First-principles data

[rVV10] Ni₂Pt₃PdCo₂ in No. 38 (remark: doubtful: it includes the strain energy of another functional's geometry): energy of mixing from CoPt2Ni and CoPd2Ni in the Cmmm structure = -3.974 meV/atom